monoclinic ZrO2 (P21/c), Cl-for-O substitution, charge +2, spin 1/2, on the O site with 3 Zr at a mean 2.09 Å, about C1 symmetry, nucleus: Zr with 7 O at 2.05 to 2.31 Å, 2.15 Å from the atom with the most spin
functional: DD-PBE0 on HSE06 geometries
remark: this charge is never the stable one
quadrupole coupling eQVzz/h of ⁹¹Zr: -17.8 MHz
net spin on the atom (in its Voronoi cell): -0.012 electrons